DFT results

AlF₃ + SiHCl → Al(SiHClF)F₂ (insertion, gas phase) by ωB97X-D3(BJ) → r_Al–F (broken bond, product geometry) 3.34 Å, Mayer bond order between the formerly bonded Al and F atoms in the product 0.02, r_Al–Si (new bond, product geometry) 2.43 Å, Al–Si Mayer bond order in the product (new bond) 0.91, r_Si–F (new bond, product geometry) 1.60 Å, Si–F Mayer bond order in the product (new bond) 1.10
protonolysis reaction AlHF₂(g) + H₂(g) → AlH₂F(g) + HF(g) by ωB97X-D3(BJ) → Al–F bond distance (reacting bond, first reactant) 1.65 Å, Al-F Mayer BO (reacting bond, reactant 1) 1.11, Hirshfeld stockholder charge of the first reactant's aluminum atom 0.72 e, hydrogen-hydrogen internuclear separation in the reacting bond of the second reactant 0.76 Å, H-H Mayer bond order (reacting bond, second reactant) 1.00